Calculated properties

Crystal; Case; Theory; Remark; Result
P in the fcc-Cu Σ9(111)/(-1-15)[1-10] asymmetric tilt GB; substituting on the most compressed Cu site, one solute atom per 1.00 nm²; r2SCAN; this method missed its lab check; energy of the segregated solute minus that of the solute on a substitutional site in bulk Cu -0.43 eV
Mo at the coincidence interface of Cu(111) with Si-terminated 3C-SiC(111); one solute atom per 0.72 nm², matched at 13:9 surface cells, rotated by 13.9°, SiC strained by -1.4% and -1.4%; RPBE; "not checked against measurements; an idealized interface, with no sites tried inside the SiC"; impurity segregation energy from substitutional solution in bulk copper, energetically most favourable site (negative if bound) -1.18 eV
Si at the coincidence interface of Cu(111) with Ta-terminated rock-salt TaN(111); one solute atom per 0.72 nm², matched at 13:9 surface cells, rotated by 13.9°, TaN strained by -2.3% and -2.3%; RPBE; "not checked against measurements; an idealized interface, with no sites tried inside the TaN; the partner has distorted"; impurity segregation energy from substitutional solution in bulk copper, energetically most favourable site (negative if bound) -0.62 eV
Ga at the coincidence interface of Cu(111) with Ti-terminated TiN(111); substituting for Cu 1.1 Å from the interface plane, one solute atom per 0.66 nm², matched at 4:3 surface cells, rotated by 30°, TiN strained by -2.4% and -2.4%; r2SCAN; "not checked against measurements; an idealized interface, with no sites tried inside the TiN"; energy of the segregated solute minus that of the solute on a substitutional site in bulk Cu -0.31 eV